Calculated properties

Q: What does r²SCAN give for a-InGaZnO (In:Ga:Zn = 2:2:1) with one O atom replaced by N (charge +1, as N bonded to an O, with O bonded to In at 2.10 Å, Ga at 2.18 Å, In at 2.48 Å, and N bonded to Ga at 1.88 Å, Ga at 1.94 Å, Zn at 1.98 Å) (remark: a learned potential made the glass)?
A: The interatomic distance of the O–N bond is 1.566 angstrom, the harmonic wavenumber of the highest localised defect vibration (host immobilised) is 763 1/cm, the net charge on that O (Bader partitioning) is -0.92 e and the net charge on that N (Bader partitioning) is -0.94 e.

Q: What does r2SCAN+rVV10 give for a freestanding (001)-oriented antipolar Pbca HfO2 thin film with a thickness of 6 cation layers (indexed with a = 10.0 Å, b = 5.2 Å, c = 5.0 Å, coverage of 2 HF per 52 Å² on each surface) (remark: not checked against measurements; sensitive to the arrangement of H; the k-mesh can miss a band edge)?
A: The IP (average of both sides) is 8.00 eV, the EA (average of both surfaces) is 3.40 eV and the calculated E_g (counting any surface states) is 4.6 eV.

Q: What does r2SCAN+rVV10 give for a Pca2_1 ZrO2 (110) slab in vacuum (8 cation layers) (polar axis along c, under +3% biaxial strain, clean surfaces) (remark: not checked against measurements; the k-mesh can miss a band edge)?
A: The IP (average of both sides) is 6.11 eV, the EA (average of both surfaces) is 1.96 eV and the calculated E_g (counting any surface states) is 4.2 eV.

Q: What does RPBE ΔSCF on r2SCAN+rVV10 geometries give for an I atom (bonded to 3 Rh of the surface; one of 2 alike) of reacted SiH2I2 (split into SiH (on Rh), H (on Rh) and 2 × I (on Rh)) on bare Rh(111) (coverage 1.01 per nm²) (remark: not checked against measurements; other products may be lower)?
A: The I 3d5/2 core-electron binding energy shift (ΔCEBE) relative to I bound to Si in an isolated SiH2I2 molecule once the adsorbate-free substrate's work function is added is -1.84 eV.

Task: estimate the r²SCAN result for an O atom (neighbours Zn at 1.95 Å (which has 4 O), Zn at 1.99 Å (5 O), In at 2.04 Å (5 O); 4.35 Å from the defect) at an O vacancy (charge +1; the missing O was bonded to 3 In and 1 Ga; nearest metals Ga at 2.2 Å, In at 2.3 Å, In at 2.4 Å, In at 2.8 Å and In at 3.0 Å) in low-density non-crystalline InGaZnO4 (mass density 5.53 g/cm³) (remark: not checked against measurements; a learned potential made the glass; this form is never the stable one in HSE06).
Answer: Fermi contact coupling A_iso of ¹⁷O -32.0 MHz, ¹⁷O HFC tensor principal value of least magnitude -14.4 MHz, principal value of A(¹⁷O) with the second-largest magnitude -15.7 MHz and ¹⁷O hyperfine tensor eigenvalue of greatest magnitude -65.8 MHz

Task: estimate the RPBE on r2SCAN+rVV10 geometries result for a wurtzite-phase AlN(0001) layer between two tantalum (110) contacts held at the same potential (monodomain ferroelectric 8 cation layers thick, bcc Ta strained to be commensurate with it, sharp interfaces) (remark: the same calculation in r2SCAN+rVV10 missed its lab check; includes any change in the interface's bonding).
Answer: n-type SBH difference between polarization states (away from minus toward the electrode) -0.58 eV

Q: What does r²SCAN give for S impurity at a Σ19 [1-10](331) symmetric tilt GB in fcc Cu (energetically preferred site, 1.11 nm² of boundary area per solute atom)?
A: The solute-to-nearest-Cu distance for the S solute is 2.19 angstrom, the QTAIM charge of the S solute is -0.82 e and the Voronoi volume of the S solute is 10.3 Å3.

Task: estimate the r²SCAN result for Mg migration by the vacancy mechanism in Al3Sc in Pm-3m (on Al's site, paired with a vacancy of Al) (remark: not checked against measurements).
Answer: impurity–vacancy binding energy (positive if attractive) -0.05 eV

Task: estimate the scalar-relativistic r2SCAN result for a free pair of neutral barium and iridium atoms (lowest state found, classical two-body scattering using the repulsive portion of V(R), COM collision energy) (remark: not checked against measurements).
Answer: momentum transfer cross-section σ_mt at a collision energy of 100 eV 5.52 Å², momentum transfer cross-section σ_mt at a collision energy of 300 eV 3.78 Å², momentum transfer cross-section σ_mt at a collision energy of 1000 eV 2.25 Å² and momentum transfer cross-section σ_mt at a collision energy of 3000 eV 1.27 Å²

Task: estimate the LAK on r2SCAN geometries result for a Ga atom (neighbours O at 1.85, 1.85, 1.89 and 1.89 Å; nearest metal Ga at 2.98 Å; 2.15 Å from the defect) at an O vacancy (charge +2; the missing O was bonded to 1 In and 2 Ga; nearest metals Ga at 1.7 Å, Ga at 2.1 Å, In at 2.8 Å, Zn at 3.0 Å and Ga at 3.4 Å) in non-crystalline In–Ga–Zn oxide with [In]:[Ga]:[Zn] = 1:4:1 (remark: such values missed their lab check; a learned potential made the glass; the sign means little, as η is near 1).
Answer: gallium-71 quadrupolar coupling C_Q 22.3 MHz and η (EFG) 0.93

Q: What does HSE give for Al incorporated on the Sn sublattice in rutile SnO2 (lowest-energy configuration for each charge state) (remark: the supercell may bias an open shell's anisotropy; not checked against measurements)?
A: The lowest eigenvalue of the elastic dipole tensor in charge state 0 (positive for lattice expansion) is -13.4 eV, the intermediate principal elastic dipole component, charge 0 (sign convention: positive = expansive) is -12.1 eV and the highest principal component of the elastic dipole tensor, P_max (charge state 0, positive for expansion of the host) is -2.6 eV.

Task: estimate the ωB97M-V/SMD//B3LYP-D4 result for the aqueous Si–H cleavage reaction between H3PO4 and Si(OSiH3)3-H (a molecular model of the native oxide layer on Si) (microsolvated by 3 extra waters, 1 mol/L etchant, associative route) (remark: this method missed its lab check; the change with temperature is unreliable).
Answer: overall free-energy barrier ΔG‡ (80 °C, largest climb from the reactants or any earlier minimum) 126.5 kJ/mol, decadic logarithm of the Eyring–Polanyi rate per bond in s⁻¹ at 80 °C with etchant at 1 mol dm⁻³ -5.8, overall free-energy barrier ΔG‡ (160 °C, largest climb from the reactants or any earlier minimum) 145.5 kJ/mol and decadic logarithm of the Eyring–Polanyi rate per bond in s⁻¹ at 160 °C with etchant at 1 mol dm⁻³ -4.6

Task: estimate the r2SCAN-D4//PBE0-D3(BJ) result for the gas-phase reaction BHF2 → BHF + F (remark: not checked against measurements).
Answer: ΔH_diss(298 K) of the bond 705.0 kJ/mol

Task: estimate the ωB97M-V/SMD//B3LYP-D4 with 12 explicit outer waters result for the formation of [In(C3H2O4)2(H2O)2]⁻ from [In(C3H2O4)(H2O)4]⁺ and C3H2O4²⁻ in aqueous solution with release of 2 H2O (ligand, in any protonation state: malonate) (remark: this method missed its lab check; the method's mean absolute error on like measurements is 1.8 log units).
Answer: common logarithm of the equilibrium binding constant at 25 °C 7.1 and standard Gibbs free energy change for the reaction at 25 °C -40.3 kJ/mol

Q: What does ωB97M-V//PBE0-D3(BJ) give for the gas-phase reaction Al(C2H5)2(EtCp) → Al(EtCp) + CH3CH2CH2CH3 (remark: not checked against measurements)?
A: The 298 K enthalpy of reaction is 18.8 kJ/mol.

Task: estimate the r2SCAN+rVV10 result for a single Pd adatom on free-standing pristine monolayer h-BN under 6% biaxial tensile strain (remark: this method missed its lab check).
Answer: maximum binding energy over all sites, relative to the free atom (positive = bound) 1.62 eV, ΔE_TS for atom permeation, referenced to the gas-phase atom 2.34 eV, energy at the most stable site relative to bulk Pd 2.82 eV and energy at the through-sheet saddle point with respect to bulk palladium 6.78 eV

Task: estimate the r²SCAN result for the Σ85 (760)[001] symmetric tilt grain boundary in fcc Al (remark: may depend on the cell's size).
Answer: distance from the centre of the largest interstitial void to the nearest atomic nucleus 2.25 angstrom

Q: What does GGA-PBEsol give for W45B30N25 as a non-crystalline solid (structure obtained by quenching the liquid) (remark: some light atoms bonded to each other; a learned potential made the glass)?
A: The typical nearest-neighbour N–N separation is 2.56 angstrom, the typical nearest-neighbor distance d_NN from N sites to B atoms is 2.36 angstrom, the typical nearest-neighbor distance d_NN from N sites to W atoms is 2.01 angstrom, the typical nearest-neighbour B–B separation is 1.77 angstrom, the typical nearest-neighbor distance d_NN from B sites to W atoms is 2.22 angstrom and the typical nearest-neighbour W–W separation is 2.71 angstrom.

Q: What does LDA on r2SCAN+rVV10 geometries give for a short-circuited TiN(111)/Hf0.5Zr0.5O2(001)/TiN(111) capacitor with a polar Pca2_1 film and Ti-terminated electrodes (8 cation planes thick, ordered alloy, rock-salt TiN strained to fit the film, abrupt single-domain model, polarization counted from cubic fluorite, with 1 O removed for each outermost cation at its top interface, polarized toward the top interface) (remark: not checked against measurements; a band edge is near the Fermi level in r2SCAN+rVV10, so carriers may spill into the film)?
A: The out-of-plane electric field E_film (negative if opposed to the polarization P) is -2.7 MV/cm.

Q: What does one-shot HSE06 on r2SCAN+rVV10 orbitals and geometries give for a free-standing (100) film of 12 cation layers cut from anatase (I41/amd) TiO2 (bare) (remark: not checked against measurements; these methods wrongly put other TiO2 phases below rutile)?
A: The excess energy over the rutile-type (P42/mnm) bulk crystal is 40.2 meV per cation and the total energy of the uncleaved crystal relative to that of bulk rutile (space group P42/mnm) is -90.5 meV per cation.

Q: What does optB86b-vdW give for a 5-layer stack of BN in Ab Ba Ac Cb Bc stacking (bottom-up stacking notation, uppercase anions) (remark: not checked against measurements)?
A: The out-of-plane distance between the interfacial atomic planes of layers 1 and 2 from the bottom is 3.271 angstrom, the out-of-plane distance between the interfacial atomic planes of layers 2 and 3 from the bottom is 3.247 angstrom, the out-of-plane distance between the interfacial atomic planes of layers 3 and 4 from the bottom is 3.251 angstrom and the out-of-plane distance between the interfacial atomic planes of layers 4 and 5 from the bottom is 3.275 angstrom.

Task: estimate the r²SCAN result for a water interstitial (H2O or 2 OH) in amorphous In-Ga-Zn oxide of atomic ratio In:Ga:Zn = 3:2:1 (at a site beside a void where it rests at charge 0 as two hydroxyls, with O bonded to Ga at 1.96 Å, In at 2.11 Å, and O bonded to Ga at 2.01 Å, Zn at 2.15 Å, In at 2.28 Å) (remark: a learned potential made the glass; not checked against measurements, and a related check on crystals missed; one site in one model).
Answer: total energy of the two-hydroxyl configuration minus that of the molecular configuration -0.85 eV

Q: What does TASK give for near-interface Al_In plus H in an a-HfO2/a-In3GaZn2O8 stack (within non-crystalline In3GaZn2O8, 1.5 Å from interface no. 1) (remark: one site in one model; one charge is only metastable; the glass itself may hold the carrier; the passivant doesn't stay bonded at the defect; includes a wider rearrangement of the stack; its depth differs with its charge; the same calculation in HSE06 missed its lab check)?
A: The thermodynamic transition level ε(+3/+1) relative to the valence band maximum of amorphous In3GaZn2O8 is -0.80 eV.

Task: estimate the r2SCAN ΔSCF result for a Zn atom (with a share of the trapped electrons; neighbours O at 1.91, 2.00 and 2.04 Å; nearest metal In at 2.65 Å; 2.9 Å from the defect) at interstitial H (charge -1; as a hydroxyl; nearest metals Zn at 2.5 Å, In at 2.6 Å, In at 2.6 Å, Ga at 2.7 Å and Zn at 2.9 Å) in non-crystalline In–Ga–Zn oxide with [In]:[Ga]:[Zn] = 5:1:6 (remark: not checked against measurements; a learned potential made the glass; it may ionize in a larger cell; metals trap two of the electrons, and in HSE06 such forms are almost never as stable as charge +1; without the cell's charged background, about 0.2 eV higher per unit of positive charge).
Answer: E_B(Zn 2p) − ⟨E_B(Zn 2p, defect-free film)⟩ -0.53 eV

Q: What does CCSD(T)//ωB97X-D3(BJ) give for the gas-phase dissociative ionization e⁻ + SbS2 → SbS⁺ + S + 2 e⁻ (remark: not checked against measurements)?
A: The E_th (thermochemical, 0 K) is 9.99 eV.

Task: estimate the vdW-DF2 result for SiCl2 adsorbate on TiN(111) capped with a saturated NH layer in place of the next N layer (coverage 1.08 × 10¹⁴ cm⁻², molecular state) (remark: an idealized termination).
Answer: shortest Si(adsorbate)-N(surface) bond length 1.79 angstrom

Task: estimate the optB88-vdW//rev-vdW-DF2 result for the reaction H2* → 2 H* on Al-terminated θ-CuAl2(001) precovered with 8.2 CH3 per nm² (periodic surface cell of 1.46 square nanometres) (remark: not checked against measurements).
Answer: energy of reaction with all species adsorbed separately -0.38 eV

Q: What does rev-vdW-DF2 give for Cu in place of one Zr atom 1.1 Å below the Si-terminated ZrSi2(021) surface (axes c < a < b)?
A: The perpendicular height of copper measured from the outermost atoms of the clean surface is -1.46 angstrom, the distance of Cu from the ideal lattice position is 0.48 angstrom, the d_min(Cu–Si) is 2.43 angstrom, the QTAIM charge of Cu is -0.07 e and the maximum relaxation distance of any host atom is 0.60 angstrom.

Task: estimate the ωB97M-V/C-PCM//B3LYP-D4 result for the hydrolysis of the Si–H bond of SiF3-H in water (3 additional explicit water molecules, pure water, associative pathway, not the lowest one found) (remark: this method missed its lab check; rough, as a constrained structure stands in for a saddle).
Answer: overall free-energy barrier ΔG‡ (25 °C, largest climb from the reactants or any earlier minimum) 73.6 kJ/mol

Task: estimate the r²SCAN result for an O atom (bonded to 2 In and 2 Zn; 3.00 Å from the defect) at interstitial H (charge +1; as a hydroxyl; nearest metals Zn at 2.4 Å, Zn at 2.5 Å, In at 2.6 Å, In at 2.7 Å and In at 2.9 Å) in amorphous oxide of In and Zn in the atomic ratio 2:1 (remark: such values missed their lab check; a learned potential made the glass; the sign means little, as η is near 1).
Answer: nuclear quadrupole coupling constant C_Q of ¹⁷O -0.94 MHz and η (EFG) 0.92

Task: estimate the HSE06-D3(BJ)//r2SCAN+rVV10 result for (dimethylamino)trimethylsilane adsorbed on Si(100)-(2×1) surface with one OH and one H per dimer and all OH groups aligned on one side of the row (1.18 nm² periodic slab model) (remark: not checked against measurements).
Answer: adsorption energy of the intact molecule, negative when bound -0.84 eV

Task: estimate the ωB97M-V/SMD//B3LYP-D4 result for the scission by HF(aq) with CH3COOH(aq) of the Si–N bond in the Si(NH2)3-NH2 cluster model of SiN_x (3 extra explicit H2O, [preassociated etchant] = 1 M, associative mechanism) (remark: this method missed its lab check).
Answer: G_rel (TS5, H transfer, 25 °C, zero at separated reactants) -48.0 kJ/mol, G(fifth intermediate, adduct) − G(separated reactants) at 25 °C -111.3 kJ/mol, ΔG‡ of the Si-N bond-breaking transition state TS6 with respect to the separated reactants at 25 °C -73.5 kJ/mol and Gibbs free energy of the product complex relative to the separated reactants at 25 °C -124.2 kJ/mol